orthorhombic ZrRuP, r2SCAN structure, axes b < a < c; r2SCAN + SOC; Fermi velocity averaged over the Fermi surface 3.02 ×10⁵ m/s